LiAlSnSiN<sub>4</sub> (I-4) / r2SCAN / density: 4.40 g/cc / E<sub>hull</sub> (compound itself excluded from the hull): 23 meV/atom / E<sub>coh</sub>: 4.98 eV/atom
Na<sub>2</sub>BaO<sub>2</sub> (P-3m1) / HSE06 / calculated E<sub>g</sub>^dir: 4.46 eV
Cs<sub>2</sub>La<sub>4</sub>Y<sub>2</sub>Ge<sub>5</sub>Se<sub>7</sub> (P1) / r2SCAN / E<sub>f</sub>: -1.49 eV/atom
β-SnS (Cmcm) / optB86b-vdW / E<sub>f</sub>: -0.53 eV/atom; vs experiment: SnS (Pnma): formation enthalpy -0.518 eV/atom (298 K)
LiTi<sub>6</sub>Nb<sub>12</sub>C<sub>15</sub>S<sub>6</sub> (P-31m) / r2SCAN / density: 5.82 g/cc / E<sub>hull</sub> (compound itself excluded from the hull): 47 meV/atom / E<sub>coh</sub>: 6.89 eV/atom / density of states at the Fermi level: 0.36 per eV per atom
TaW (Cmmm) / r²SCAN+rVV10 / net magnetization: 0.00 μB/atom
La<sub>3</sub>AlO<sub>6</sub> (Cmc2<sub>1</sub>) / r²SCAN+rVV10 / volume per atom: 15.4 Å^3/atom
NaTa<sub>11</sub>B<sub>4</sub>Bi<sub>2</sub> (Pmmn) / r2SCAN / calculated band gap E<sub>g</sub>: 0.00 eV
La12AuTa3O28 (P2/m) / r²SCANh / calculated band gap E<sub>g</sub>: 2.43 eV
Bi<sub>3</sub>B<sub>4</sub>Br<sub>5</sub> (1 1 0) (P1) / r²SCAN+rVV10 / surface energy: 0.18 J m-2
CdSnS<sub>2</sub> (R-3m) / r2SCAN / electronic part of the relative permittivity at the r²SCAN level: 13.32
PbSi<sub>23</sub> (P3m1) / r2SCAN / shear modulus: 64 GPa / modulus of elasticity: 156 GPa